Computed values

crystal	case	method	remark	thermodynamic transition level ε(-1/-2) relative to the valence band maximum of amorphous InGaZn4O7 [eV]
substitutional Zn on an Hf site near the amorphous HfO2/amorphous InGaZn4O7 interface	a-HfO2 side, 1.0 Å from interface 2, site with 7 O nearest neighbors	HISS	one site in one model; a metastable level in HSE06; not converged with the cell's size; the same calculation in HSE06 missed its lab check	1.86